Computed values

We ran r2SCAN meta-GGA on CrAu2 in Pnma, orthorhombic (remark: not the ground state) and found that its longitudinal sound velocity v_l (polycrystalline) is 3.415 km/s, its transverse elastic wave velocity in the polycrystal is 1.509 km/s and its Debye temperature from elastic wave velocities is 197.0 K.
We ran r2SCAN meta-GGA on TaZnAl2 in I-4m2 and found that its longitudinal sound velocity v_l (polycrystalline) is 5.689 km/s, its transverse elastic wave velocity in the polycrystal is 3.380 km/s and its Debye temperature from elastic wave velocities is 447.2 K.